DFT results

At the HSE06+D3(BJ) level, Al₄SeS₃H₄ (P1) (remark: doubtful) shows a m_h* (harmonic average over directions) of 2.498 m_0.

According to DFT (PBEsol), CsRbLi₄AsP (Pmm2) (remark: doubtful) has a m_h* (harmonic average over directions) of 0.436 m_0.

At the LMBJ level, Na₂MgZnAs₂ (P4̄m2) shows a m_h* (harmonic average over directions) of 0.397 m_0.

At the HSE06 hybrid DFT level, Bi₄S₃O₄ (Amm2) (remark: doubtful) shows a m_h* (harmonic average over directions) of 0.626 m_0.

At the r2SCAN meta-GGA level, Cs₂PbZn₂S₄ (C2/m) shows a m_h* (harmonic average over directions) of 1.189 m_0, a Voigt–Reuss–Hill shear modulus of 17.92 GPa, a polycrystalline Young's modulus (Hill) of 44.97 GPa, a VRH Poisson's ratio of 0.255 and a longitudinal sound velocity v_l (polycrystalline) of 3.355 km/s.

According to WC, Li2SnO3 (Cmc21) has a m_h* (harmonic average over directions) of 1.334 m_0.

According to HISS, Ba4FeCoO6 (C2/m) (remark: doubtful) has a m_h* (harmonic average over directions) of 1.080 m_0.

According to MGGAC, CaMgSn₂O₆ (Imm2) (remark: doubtful) has a m_h* (harmonic average over directions) of 1.859 m_0.

According to rev-vdW-DF2, LiBaBi (P-6m2) has a m_h* (harmonic average over directions) of 0.081 m_0, a Voigt–Reuss–Hill shear modulus of 19.22 GPa, a polycrystalline Young's modulus (Hill) of 46.65 GPa, an elastic stiffness constant C11 of 59.12 GPa and an elastic stiffness constant C12 of 14.99 GPa.

According to r2SCAN meta-GGA, LiAgB₂O₄ (I4̄) (remark: doubtful) has a m_h* (harmonic average over directions) of 2.289 m_0.

According to r2SCAN meta-GGA, RbMgRhH6 (F-43m) (remark: doubtful) has a m_h* (harmonic average over directions) of 4.293 m_0.

According to r2SCAN meta-GGA, SrGaAlS₄ (P4/nbm) has a m_h* (harmonic average over directions) of 0.915 m_0 and a highest Γ-point phonon frequency of the simulation cell of 469.1 cm-1.

At the r2SCAN meta-GGA level, MgMoO4 (C2/c) shows a m_h* (harmonic average over directions) of 2.793 m_0.

At the HSE06 hybrid DFT level, Na₂LiNbS₄ (P4̄2m) (remark: doubtful) shows a m_h* (harmonic average over directions) of 3.434 m_0.

According to r2SCAN+D4, SbAsP₆ (R3) (remark: doubtful) has a m_h* (harmonic average over directions) of 0.519 m_0.

At the r2SCAN meta-GGA level, Sr₃La₄O₉ (R32) shows a m_h* (harmonic average over directions) of 2.496 m_0.

According to DFT (PBEsol), Cs2PtH4 (I4/mmm) has a m_h* (harmonic average over directions) of 5.354 m_0, a Voigt–Reuss–Hill shear modulus of 5.17 GPa, a polycrystalline Young's modulus (Hill) of 13.80 GPa, an elastic stiffness constant C11 of 16.29 GPa and an elastic stiffness constant C12 of 11.09 GPa.

According to DFT-LDA, MgCu2Se2 (P-3m1) has a m_h* (harmonic average over directions) of 0.581 m_0.

At the PBEsol+D3(BJ) level, AlInSe4 (C2/m) shows a m_h* (harmonic average over directions) of 0.579 m_0.

At the MN15-L level, AuInS₂ (P4₂/m) shows a m_h* (harmonic average over directions) of 1.003 m_0.

According to DFT (PBEsol), wolframite-type gallium tantalate (remark: doubtful) has a m_h* (harmonic average over directions) of 2.072 m_0.

At the WC level, YTeF (P6₃mc) shows a m_h* (harmonic average over directions) of 0.637 m_0.

At the r2SCAN meta-GGA level, MgHg₃Se₂Te₂ (Cmm2) (remark: doubtful: the gap is so narrow that the bands may be inverted) shows a m_h* (harmonic average over directions) of 0.109 m_0.

At the DFT-LDA level, BeZn₅SSe₅ (Pm) shows a m_h* (harmonic average over directions) of 0.267 m_0.